{"compound": "fluorite-type Sn2Pt", "space_group": "Fm-3m, no. 225", "system": "Sn-site Zr, site fraction 1/16", "method": "r²SCAN", "lattice parameter along the a axis [Å]": 6.473, "⟨d⟩ from the doped site to its 4 NNs [Å]": 2.730, "atomic volume change ΔΩ/Ω_0 [%]": -0.343}